We ran the Bethe-Salpeter equation (on r²SCAN's bands) on CdCl2·2H2O (C2/m) and found that its total oscillator strength of the first bright exciton is 2.12 per nm³, its height of the lowest singlet exciton above the lowest triplet is 162.8 meV, its binding energy of the lowest singlet exciton by the Bethe-Salpeter equation is 0.929 eV and its height of the first bright exciton above the lowest singlet is 570 meV.
We ran the Bethe-Salpeter equation (on r²SCAN's bands) on monoclinic Cs<sub>2</sub>Li<sub>3</sub>I<sub>5</sub> (No. 12) and found that its total oscillator strength of the first bright exciton is 1.61 per nm³, its binding energy of the lowest singlet exciton by the Bethe-Salpeter equation is 0.537 eV and its height of the first bright exciton above the lowest singlet is 0.000 meV.
We ran the Bethe-Salpeter equation (on r²SCAN's bands) on monoclinic K<sub>2</sub>BeO<sub>2</sub> (No. 14) and found that its total oscillator strength of the first bright exciton is 0.49 per nm³, its height of the lowest singlet exciton above the lowest triplet is 127.0 meV, its best-polarised oscillator strength of the first bright exciton is 1.5 per nm³, its binding energy of the lowest singlet exciton by the Bethe-Salpeter equation is 0.927 eV and its height of the first bright exciton above the lowest singlet is 205 meV.
We ran the Bethe-Salpeter equation (on r²SCAN's bands) on trigonal BaCa<sub>2</sub>I<sub>6</sub> (No. 162) and found that its total oscillator strength of the first bright exciton is 0.23 per nm³, its height of the lowest singlet exciton above the lowest triplet is 72.1 meV, its binding energy of the lowest singlet exciton by the Bethe-Salpeter equation is 0.780 eV and its height of the first bright exciton above the lowest singlet is 198 meV.
We ran the Bethe-Salpeter equation (on r²SCAN's bands) on monoclinic ZnSeO<sub>4</sub>·H<sub>2</sub>O (No. 15) and found that its total oscillator strength of the first bright exciton is 0.11 per nm³, its height of the lowest singlet exciton above the lowest triplet is 430.8 meV, its best-polarised oscillator strength of the first bright exciton is 0.3 per nm³, its binding energy of the lowest singlet exciton by the Bethe-Salpeter equation is 0.868 eV and its height of the first bright exciton above the lowest singlet is 452 meV.
We ran the Bethe-Salpeter equation (on r²SCAN's bands) on rhombohedral silver(I) nitrate (No. 161) and found that its total oscillator strength of the first bright exciton is 0.14 per nm³, its height of the lowest singlet exciton above the lowest triplet is 326.3 meV, its binding energy of the lowest singlet exciton by the Bethe-Salpeter equation is 1.500 eV and its height of the first bright exciton above the lowest singlet is 474 meV.
When α-strontium diphosphate is calculated with the Bethe-Salpeter equation (on r²SCAN's bands), the total oscillator strength of the first bright exciton is 0.24 per nm³, the height of the lowest singlet exciton above the lowest triplet is 74.6 meV, the best-polarised oscillator strength of the first bright exciton is 0.7 per nm³, the binding energy of the lowest singlet exciton by the Bethe-Salpeter equation is 0.923 eV, the height of the first bright exciton above the lowest singlet is 529 meV and the separation of the lowest singlet from the first that isn't dark is 415 meV.
When hexagonal lutetium(III) bromide (No. 194) is calculated with the Bethe-Salpeter equation (on r²SCAN's bands), the total oscillator strength of the first bright exciton is 1.58 per nm³, the height of the lowest singlet exciton above the lowest triplet is 36.0 meV, the binding energy of the lowest singlet exciton by the Bethe-Salpeter equation is 0.894 eV and the height of the first bright exciton above the lowest singlet is 255 meV.
When orthorhombic Sn(NH<sub>3</sub>)<sub>2</sub>Br<sub>2</sub> (No. 42) is calculated with the Bethe-Salpeter equation (on r²SCAN's bands), the total oscillator strength of the first bright exciton is 0.47 per nm³, the height of the lowest singlet exciton above the lowest triplet is 760.5 meV, the best-polarised oscillator strength of the first bright exciton is 1.4 per nm³, the binding energy of the lowest singlet exciton by the Bethe-Salpeter equation is 0.618 eV and the height of the first bright exciton above the lowest singlet is 0.000 meV.
When cubic cesium zirconium iodide is calculated with the Bethe-Salpeter equation (on r²SCAN's bands), the total oscillator strength of the first bright exciton is 1.68 per nm³, the height of the lowest singlet exciton above the lowest triplet is 133.5 meV, the binding energy of the lowest singlet exciton by the Bethe-Salpeter equation is 0.865 eV and the height of the first bright exciton above the lowest singlet is 323 meV.
When monoclinic lithium platinate (No. 12) is calculated with the Bethe-Salpeter equation (on r²SCAN's bands), the total oscillator strength of the first bright exciton is 0.22 per nm³, the height of the lowest singlet exciton above the lowest triplet is 358.1 meV, the best-polarised oscillator strength of the first bright exciton is 0.7 per nm³, the binding energy of the lowest singlet exciton by the Bethe-Salpeter equation is 1.120 eV and the height of the first bright exciton above the lowest singlet is 823 meV.
We ran the Bethe-Salpeter equation (on r²SCAN's bands) on Hg2PdF4 (Immm) and found that its total oscillator strength of the first bright exciton is 2.40 per nm³, its height of the lowest singlet exciton above the lowest triplet is 768.7 meV, its best-polarised oscillator strength of the first bright exciton is 7.2 per nm³, its binding energy of the lowest singlet exciton by the Bethe-Salpeter equation is 2.554 eV and its height of the first bright exciton above the lowest singlet is 2006 meV.
When MoO2Cl2·H2O (Pmn21) is calculated with the Bethe-Salpeter equation (on r²SCAN's bands), the total oscillator strength of the first bright exciton is 0.21 per nm³, the height of the lowest singlet exciton above the lowest triplet is 319.4 meV, the best-polarised oscillator strength of the first bright exciton is 0.6 per nm³, the binding energy of the lowest singlet exciton by the Bethe-Salpeter equation is 1.368 eV, the height of the first bright exciton above the lowest singlet is 241 meV and the separation of the lowest singlet from the first that isn't dark is 104 meV.
We ran the Bethe-Salpeter equation (on r²SCAN's bands) on NaBaCeSbO6 (F-43m) and found that its total oscillator strength of the first bright exciton is 0.98 per nm³, its height of the lowest singlet exciton above the lowest triplet is 4.7 meV, its binding energy of the lowest singlet exciton by the Bethe-Salpeter equation is 1.093 eV and its height of the first bright exciton above the lowest singlet is 369 meV.
We ran the Bethe-Salpeter equation (on r²SCAN's bands) on RbNaB2Cl8 (R-3m) and found that its total oscillator strength of the first bright exciton is 0.53 per nm³, its height of the lowest singlet exciton above the lowest triplet is 486.5 meV, its best-polarised oscillator strength of the first bright exciton is 0.8 per nm³, its binding energy of the lowest singlet exciton by the Bethe-Salpeter equation is 1.651 eV and its height of the first bright exciton above the lowest singlet is 463 meV.
We ran the Bethe-Salpeter equation (on r²SCAN's bands) on orthorhombic cuprous sulfate (No. 70) and found that its total oscillator strength of the first bright exciton is 0.85 per nm³, its height of the lowest singlet exciton above the lowest triplet is 1020.0 meV, its best-polarised oscillator strength of the first bright exciton is 2.6 per nm³, its binding energy of the lowest singlet exciton by the Bethe-Salpeter equation is 0.487 eV and its height of the first bright exciton above the lowest singlet is 137 meV.
When triclinic triarsenic acid (No. 2) is calculated with the Bethe-Salpeter equation (on r²SCAN's bands), the total oscillator strength of the first bright exciton is 0.78 per nm³, the height of the lowest singlet exciton above the lowest triplet is 384.6 meV, the best-polarised oscillator strength of the first bright exciton is 2.4 per nm³, the binding energy of the lowest singlet exciton by the Bethe-Salpeter equation is 1.202 eV, the height of the first bright exciton above the lowest singlet is 318 meV and the separation of the lowest singlet from the first that isn't dark is 318 meV.
We ran the Bethe-Salpeter equation (on r²SCAN's bands) on monoclinic CsSeO<sub>2</sub>F (No. 11) and found that its total oscillator strength of the first bright exciton is 0.36 per nm³, its height of the lowest singlet exciton above the lowest triplet is 817.3 meV, its best-polarised oscillator strength of the first bright exciton is 1.1 per nm³, its binding energy of the lowest singlet exciton by the Bethe-Salpeter equation is 2.354 eV and its height of the first bright exciton above the lowest singlet is 0.000 meV.
When RbZrS2F (P21/m) is calculated with the Bethe-Salpeter equation (on r²SCAN's bands), the total oscillator strength of the first bright exciton is 1.65 per nm³, the height of the lowest singlet exciton above the lowest triplet is 82.9 meV, the best-polarised oscillator strength of the first bright exciton is 5.0 per nm³, the binding energy of the lowest singlet exciton by the Bethe-Salpeter equation is 0.703 eV, the height of the first bright exciton above the lowest singlet is 271 meV and the separation of the lowest singlet from the first that isn't dark is 271 meV.
When tetragonal calcium imide (No. 107) is calculated with the Bethe-Salpeter equation (on r²SCAN's bands), the total oscillator strength of the first bright exciton is 0.68 per nm³, the height of the lowest singlet exciton above the lowest triplet is 32.6 meV, the binding energy of the lowest singlet exciton by the Bethe-Salpeter equation is 0.250 eV and the height of the first bright exciton above the lowest singlet is 0.000 meV.
When monoclinic Li<sub>5</sub>NbO<sub>5</sub> (No. 12) is calculated with the Bethe-Salpeter equation (on r²SCAN's bands), the total oscillator strength of the first bright exciton is 0.46 per nm³, the height of the lowest singlet exciton above the lowest triplet is 150.4 meV, the binding energy of the lowest singlet exciton by the Bethe-Salpeter equation is 1.142 eV and the height of the first bright exciton above the lowest singlet is 87 meV.